Calculated properties

Q: What does r2SCAN+rVV10, averaged at 300 K give for AlGaAgNaO4 [P3m1]?
A: The avg. mh* is 2.82 m0.

Task: estimate the r2SCAN+rVV10, averaged at 300 K result for Zn2SiS4 [I-4].
Answer: avg. mh* 1.11 m0

Q: What does r2SCAN, averaged at 300 K, over all directions give for Ca3Be3Te2O12 [Ia-3d]?
A: The avg. mh* is 3.40 m0.

Task: estimate the r2SCAN+rVV10, without spin-orbit coupling, averaged at 300 K, over all directions result for SnRu6Ti4LiSb3 [R3m].
Answer: avg. mh* 0.66 m0

Task: estimate the r2SCAN+rVV10, without spin-orbit coupling, averaged at 300 K, over all directions result for SnZrSi2Se6 [P-31c].
Answer: avg. mh* 0.93 m0

Task: estimate the r2SCAN, without spin-orbit coupling, averaged at 300 K, over all directions result for SnICl [Pnma].
Answer: avg. mh* 2.41 m0

Q: What does r2SCAN, without spin-orbit coupling, averaged at 300 K give for Sr6YAlB6O18 [R-3]?
A: The avg. mh* is 18.21 m0.

Q: What does r2SCAN, averaged at 300 K, over all directions give for Cd2AgBaNa2P3 [C2221]?
A: The avg. mh* is 0.28 m0.